First-principles data

Calculations on antisite N on the Al sublattice (N_Al) in AlN (charge -3, spin 1/2, about C1 symmetry, nucleus: Al with 4 N at 1.79 to 1.89 Å, 1.79 Å from the atom with the most spin) with HSE06 yield a quadrupole coupling constant C_Q(²⁷Al) of 7.87 MHz, a η_Q of 0.78, a site spin magnetisation (Voronoi-cell integration) of 0.026 electrons, a PAW-sphere s spin population of the atom of 0.006 electrons, a spin-up minus spin-down p occupation in the atom's PAW sphere of 0.012 electrons and a N_d↑ − N_d↓ in the atom's PAW sphere of 0.008 electrons.
Calculations on a defect pair of N incorporated on the O sublattice and C incorporated on the O sublattice (N_O–C_O) in corundum (Al2O3) (charge 0, spin 1/2, about C1 symmetry, nucleus: Al with 5 O at 1.86 to 2.02 Å and 1 C at 1.94 Å, 1.94 Å from the atom with the most spin) with r2SCAN on HSE06 geometries yield a quadrupole coupling constant C_Q(²⁷Al) of -12.9 MHz and a site spin magnetisation (Voronoi-cell integration) of 0.002 electrons.